Simulation summary

PET-OMAD-S (machine-learned potential) predicts that PbFCl-type ZrOS (uniaxial [110] strain of -2%) has an energy relative to the unstrained structure of 4.388 meV per atom and a uniaxial stress σ (positive in tension) of -5.414 GPa. PET-OMat-S (machine-learned potential) gives ordered CoSi0.25Ge0.75 (No. 146) (+2% biaxial strain parallel to (0001)) an energy relative to the unstrained structure of 9.229 meV per atom and an average in-plane normal stress (+ tensile, − compressive) of 5.947 GPa. CHGNet 0.3.0+D3(BJ) (machine-learned potential) gives ordered In0.5Ga0.5P (No. 156) (shear strain of +3% between the [11-20] and [1-100] directions) an energy relative to the unstrained structure of 0.502 meV per atom and a stress in shear of 0.255 GPa. SevenNet-l3i5 (machine-learned potential) gives TaWSi4 (No. 12) (uniaxial [100] strain of +1.5%) an energy relative to the unstrained structure of 2.702 meV per atom and a uniaxial stress σ (positive in tension) of 3.990 GPa. PBE gives K2NaGaP2 (No. 72) (uniaxial [010] strain of -3%) an energy relative to the unstrained structure of 2.489 meV per atom and a uniaxial stress σ (positive in tension) of -0.984 GPa. MACE-MPA-0 (machine-learned potential) predicts that a sheet of InS (uniaxial strain ε_yy = -0.75%, y in-plane and ⊥ shortest lattice vector) has an energy relative to the unstrained structure of 0.352 meV per atom and a σ_2D (uniaxial, tensile positive) of -0.443 N/m. GFN1-xTB (tight binding) predicts that ordered Ga0.5Al0.5P (No. 160) (+1.5% biaxial strain parallel to (0001)) has an energy relative to the unstrained structure of 4.554 meV per atom and an average in-plane normal stress (+ tensile, − compressive) of 2.172 GPa. r²SCAN predicts that a sheet of TiPtSe2Te2 (+4% uniaxial strain along a shortest lattice vector, other dimensions held) has an energy relative to the unstrained structure of 11.01 meV per atom and a σ_2D (uniaxial, tensile positive) of 2.364 N/m.